DFT results

* GeSb2Te4 (Pbam): rev-vdW-DF2 calculated energy gap 0.00 eV
* WSi2C3 (Imm2), (100) surface, 7.6 Å film: HSE06 calculated energy gap 0.00 eV
* ScCuO$_2$, (11$\bar{2}$0) thin film, approximately 10 Å thick: optPBE-vdW calculated energy gap 2.24 eV
* ThCuPO (P4/nmm): r²SCAN+D4 calculated energy gap 0.00 eV
* Nb16CuPt (Cmmm): HSE06 calculated energy gap 0.00 eV
* PdAgSn$_4$ (P4/mmm), (101) face, d$_{slab}$ = 11.4 Å: PBEsol+DMFT calculated energy gap 0.00 eV
* BaMg (P4/mmm), (110) face, d$_{slab}$ = 12.2 Å: r²SCAN calculated energy gap 0.00 eV
* AgZn$_4$ (C2/m), (001) face, d$_{slab}$ = 11.0 Å: HSE12s calculated energy gap 0.00 eV
* RbAgCdSe$_2$ (I$\bar{4}$m2): sX-LDA calculated energy gap 1.35 eV
* GdOCl (P4/nmm), (100) face, d$_{slab}$ = 9.7 Å: HSE06 calculated energy gap 5.25 eV
* Co$_2$Pd$_2$Ni (I4mm), (110) face, d$_{slab}$ = 3.7 Å: PBEsol+DMFT calculated energy gap 0.00 eV
* wurtzite BP, (10$\bar{1}$0) face, d$_{slab}$ = 11.0 Å: HSE06@PBE calculated energy gap 1.33 eV; vs experiment: bulk BP (sphalerite): band gap = 2.1 eV (298 K, approximate)